When BaCuBiSe3 [P21/m] is calculated with PBEsol, the formation enthalpy is -0.9 eV atom⁻¹.
We ran PBEsol on AlB₃PNAs₂ [Cm, monoclinic] and found that its formation enthalpy is 0.0 eV atom⁻¹.
We ran PBEsol on Ca₂PdAl₃ [R3̄m, rhombohedral] and found that its formation enthalpy is -0.5 eV atom⁻¹.
We ran r2SCAN+rVV10 on Sn2O3 [P21/c] and found that its formation enthalpy is -1.6 eV atom⁻¹.
When CaMg₂P₂ [P3̄m1, trigonal] is calculated with PET-OMAD-S (machine-learned potential), the formation enthalpy is -1.0 eV atom⁻¹.
When Mg₂SiSe₄ [Fd3̄m, cubic] is calculated with LDA (remark: doubtful: it includes the strain energy of another functional's geometry), the formation enthalpy is -0.8 eV atom⁻¹.
When Ag₂Pd₂AuSn [P1, triclinic] is calculated with PBEsol, the formation enthalpy is -0.2 eV atom⁻¹.
When Bi₂S₂Te [I4/mmm, tetragonal] is calculated with r2SCAN, the formation enthalpy is -0.2 eV atom⁻¹.
When MgZnCdSSe2 [Cc] is calculated with HSE06, the formation enthalpy is -1.0 eV atom⁻¹.
When HfTiAsP [P-6m2] is calculated with r2SCAN, the formation enthalpy is -1.3 eV atom⁻¹.
We ran SevenNet-0 (machine-learned potential) on Ti₂NbPd [Fm3̄m, cubic] and found that its formation enthalpy is -0.3 eV atom⁻¹.
When SbB3P2As2 [P3m1] is calculated with PBEsol, the formation enthalpy is -0.1 eV atom⁻¹.
We ran r2SCAN on BaPt₂Zn₂ [I4/mmm, tetragonal] and found that its formation enthalpy is -0.7 eV atom⁻¹.
We ran HSE06 on InSn₃C₃N [Pm, monoclinic] and found that its formation enthalpy is 0.6 eV atom⁻¹.
When Cs₂NaP [P6₃/mmc, hexagonal] is calculated with rSCAN, the formation enthalpy is -0.3 eV atom⁻¹.
When TiMoSi2 [Immm] is calculated with OFR2 (remark: doubtful: it includes the strain energy of another functional's geometry), the formation enthalpy is -0.3 eV atom⁻¹.